First-principles data

crystal	symmetry	method	remark	result
tetragonal Hf2TiCN2	#107	HSE06	-	electronic DOS in a window of about ±0.2 eV centered on the Fermi energy 0.251 states/eV per atom
orthorhombic AuAgY2Sr2Se2Te4	#38	r2SCANh	doubtful: it includes the strain energy of another functional's geometry	excess enthalpy over a mechanical mixture of Cmcm SrYAuSeTe2 and Cmcm SrYAgSeTe2 -0.541 meV per atom